Computed values

1. ordered Hf0.5Zr0.5O2 in Cmmm, #65: WC (remark: doubtful: it includes the strain energy of another functional's geometry) energy relative to the Pc phase 49.52 meV atom⁻¹
2. ordered Sn0.5Ge0.5S2 in P2/m, #10, [010]–[001] shear strain: +4.5%: PBE+D3(BJ) (remark: doubtful) direction-averaged hole mass m_h (harmonic mean) 1.132 mₑ